DFT results

crystal, case, method, remark, shortest adsorbate–surface N–Co distance [angstrom], largest adsorption-induced change in F-N bond length [angstrom]
NF3 adsorbed on bare Co(0001), "coverage 1.19 per nm², intact", r2SCAN+rVV10, "at best metastable, as a reacted form is lower in r2SCAN+rVV10", 2.00, 0.017